{"formula": "reaction Ru(Me-amd)2(CO)2* → Ru(CH3NC(CH3)NCH2)(Me-amd)(CO)2* + H* on Al-terminated RuAl(100)", "case": "Me-amd: N,N'-dimethylacetamidinate", "xc": "optB88-vdW//rev-vdW-DF2", "remark": "this method puts whole depositions too far uphill", "reaction energy (each species adsorbed separately) [eV]": -1.97}
{"formula": "H-transfer step from adsorbed AlHF to the Mo(110) surface, AlHF* → AlF* + H*", "xc": "r2SCAN+rVV10//rev-vdW-DF2", "remark": "this method puts whole depositions too far uphill", "reaction energy (each species adsorbed separately) [eV]": -0.37}
{"formula": "amorphous Al2O3 with 7.2 OH per nm²", "case": "reaction O-[C4H12NSi]* + MoCl5 → O-MoCl4* + [C4H12NSi]Cl at a full inhibitor layer of bis(dimethylamino)dimethylsilane (bound by SiMe2(NMe2)2 + H* → SiC4H12N* + C2H7N; 1.8 per nm²), 1.11 nm² cell", "xc": "HSE06-D3(BJ)//r2SCAN+rVV10", "remark": "not checked against measurements; one patch of a glass that a learned potential made; other bonds change too; the slab has a lower form", "reaction energy (from the separated reactants to the adsorbed products) [eV]": -1.52, "reaction energy (from the separated reactants to the separated products) [eV]": -1.03}
{"formula": "reaction CH₂CH* → CH₂* + CH* on Si-terminated PtSi(011) (axes b < a < c)", "xc": "optB88-vdW//rev-vdW-DF2", "remark": "not checked against measurements; the surface itself rearranges", "reaction energy (each species adsorbed separately) [eV]": 1.41}
{"formula": "CN(ads) → C(ads) + N(ads) on IrAl(110) with Al/Ir termination", "xc": "optB88-vdW//rev-vdW-DF2", "remark": "not checked against measurements", "reaction energy (each species adsorbed separately) [eV]": 1.17}
{"formula": "model SiOCH: methylated a-SiO₂, 2.8 Si-CH₃ nm⁻², 1.4 OH nm⁻²", "case": "reaction toluidine → C7H8N* + H* (by N-H scission, opening one of the surface's Si-O bonds; toluidine = p-toluidine), slab cell with a surface area of 1.45 nm²", "xc": "optB88-vdW//r2SCAN+rVV10", "remark": "not checked against measurements; one patch of a glass that a learned potential made; the slab may have a lower form", "reaction energy (from the separated reactants to the adsorbed products) [eV]": 0.20}
{"formula": "Ti(HI)(NH)I₂* formation from Ti(NH₂)I₃* on N/Ti-terminated TiN(100)", "xc": "RPBE//rev-vdW-DF2", "remark": "this method puts whole depositions too far uphill", "reaction energy (each species adsorbed separately) [eV]": 2.18}
{"formula": "ring opening of adsorbed cyclo[C(CH₂CH₃)(O)CHCCHCHCH] to CH₃CH₂C(O)CHCCHCHCH* on Ru(0001)", "xc": "r2SCAN+rVV10//rev-vdW-DF2", "remark": "not checked against measurements", "reaction energy (each species adsorbed separately) [eV]": -0.82}
{"formula": "bare Cu(111) surface", "case": "reaction Si(nPr)Cl3 → SiC3H7Cl2* + Cl* (Si(nPr)Cl3 = trichloro(propyl)silane), slab cell with a surface area of 0.88 nm²", "xc": "RPBE//r2SCAN+rVV10", "remark": "not checked against measurements", "reaction energy (from the separated reactants to the adsorbed products) [eV]": 0.68}
{"formula": "reaction cyclo[C(CH2CH3)(SiH3)CHCHCHCH]* → cyclo[C(CH2CH3)(SiH2)CHCHCHCH]* + H* on Ni/Si-terminated NiSi(010) (axes b < a < c)", "xc": "RPBE//rev-vdW-DF2", "remark": "not checked against measurements", "reaction energy (each species adsorbed separately) [eV]": -0.46}
{"formula": "OH/NH-covered β-Si₃N₄(0001), with 6.0 OH nm⁻² and 6.0 NH nm⁻²", "case": "reaction OH* + BuSH → SBu* + H2O (BuSH = butanethiol), slab cell with a surface area of 1.50 nm²", "xc": "optB88-vdW//r2SCAN+rVV10", "remark": "not checked against measurements; the slab has a lower form", "reaction energy (from the separated reactants to the adsorbed products) [eV]": 0.18, "reaction energy (from the separated reactants to the separated products) [eV]": 0.66, "reaction energy (from the separated reactants to the separated products, with the surface annealed) [eV]": 0.26, "desorption energy of the gaseous product [eV]": 0.48}
{"formula": "reaction MoCp2* + H* → Mo(Cp)* + CpH* on Si-terminated Mo3Si(110)", "xc": "rev-vdW-DF2", "remark": "this method puts whole depositions too far uphill", "reaction energy (each species adsorbed separately) [eV]": -1.48}
{"formula": "reaction Al(CH3)2(Cp)* → Al(CH3)(Cp)* + CH3* on Al-terminated Al3Ta(110)", "xc": "RPBE//rev-vdW-DF2", "remark": "this method puts whole depositions too far uphill", "reaction energy (each species adsorbed separately) [eV]": 0.04}
{"formula": "otherwise clean Si(001)-2×1, with one Sn atom just under the site", "case": "reaction H* + H* → H2(g) (recombinative desorption) at the two atoms of one dimer (Si-H and Si-H), 2.36 nm² cell", "xc": "r2SCAN+rVV10", "remark": "not checked against measurements", "reaction energy (to the separated products) [eV]": 2.07, "reaction energy (to the adsorbed products, before desorption) [eV]": 2.02, "desorption energy of the gaseous product [eV]": 0.05}
{"formula": "HCO* dissociation into CO* and H* on the Si-terminated C49-TiSi₂(021) surface (a < c < b)", "xc": "r2SCAN+rVV10//rev-vdW-DF2", "remark": "not checked against measurements", "reaction energy (each species adsorbed separately) [eV]": -0.03}
{"formula": "decomposition RhI* → Rh* + I* on the Si-terminated RhSi(011) slab (MnP prototype, axes b < a < c)", "xc": "optB88-vdW//rev-vdW-DF2", "remark": "this method puts whole depositions too far uphill", "reaction energy (each species adsorbed separately) [eV]": 0.59}
{"formula": "the reaction RhO(cod)* → RhO* + cod* on Rh(111)", "case": "cod: 1,5-cyclooctadiene", "xc": "RPBE//rev-vdW-DF2", "remark": "this method puts whole depositions too far uphill", "reaction energy (each species adsorbed separately) [eV]": 1.76}
{"formula": "bond scission in Si₂Cl₆* yielding SiCl₂SiCl₃* + Cl* on Si-terminated TiSi(210) (axes chosen so that b < c < a)", "xc": "RPBE//rev-vdW-DF2", "remark": "not checked against measurements", "reaction energy (each species adsorbed separately) [eV]": -1.58}
{"formula": "amorphous MoO₃ slab with a surface OH density of 4.1 per nm², modeling the native oxide on molybdenum", "case": "reaction MoCl5 → MoCl4* + Cl* at a full inhibitor layer of 3-hexyne (bound by hexyne + H* → C6H11*; 2.7 per nm²), slab cell with a surface area of 1.46 nm²", "xc": "rev-vdW-DF2//r2SCAN+rVV10", "remark": "not checked against measurements; a product has no bond to the surface, and might desorb; a surface atom is drawn up, over an unknown barrier; may be too low, as electrons probably enter the slab's coarsely sampled conduction band; one patch of a glass that a learned potential made", "reaction energy (from the separated reactants to the adsorbed products) [eV]": -1.65}
{"formula": "a-HfO₂ with a surface OH coverage of 6.7 per nm²", "case": "reaction SiMe3(NHSiMe3) → SiMe3* + NHSiMe3* (SiMe3(NHSiMe3) = hexamethyldisilazane), slab cell with a surface area of 1.19 nm²", "xc": "rev-vdW-DF2//r2SCAN+rVV10", "remark": "not checked against measurements; a product has no bond to the surface, and might desorb; one patch of a glass that a learned potential made", "reaction energy (from the separated reactants to the adsorbed products) [eV]": -0.72}
{"formula": "Si(111) with every top Si atom bearing a single H", "case": "etch step (*Si)SiHF2 → *SiH + SiF2(g) (SiF2 leaving), A = 1.15 nm² per surface cell", "xc": "rev-vdW-DF2//r2SCAN+rVV10", "remark": "r2SCAN+rVV10 missed its lab check on desorption", "reaction energy (to the separated products) [eV]": 1.52, "desorption energy of the gaseous product [eV]": 0.23}
{"formula": "the reaction CH2CHCHC* → CHCHCHC* + H* on Si-terminated ZrSi2(021) (axes c < a < b)", "xc": "optB88-vdW//rev-vdW-DF2", "remark": "not checked against measurements", "reaction energy (each species adsorbed separately) [eV]": -0.07}
{"formula": "AlN in non-crystalline form", "case": "reaction Al-N + HBr → Al-Br + H-N of one molecule with one Al-N bond, lowest located in a site search for this bond type", "xc": "r2SCAN on r2SCAN+rVV10 geometries", "remark": "the same calculation in r2SCAN+rVV10 missed its lab check on reaction energies; a learned potential made the glass; the search is unsure in glasses with a metal; the attacked bond doesn't fully break", "reaction energy (from the free gas and the empty glass, negative if favourable) [eV]": -0.39}
{"formula": "*MoO(OH) → *MoO₂ + *H on t-MoSi₂(112) (tetragonal phase, Si-terminated)", "xc": "RPBE//rev-vdW-DF2", "remark": "this method puts whole depositions too far uphill", "reaction energy (each species adsorbed separately) [eV]": -0.63}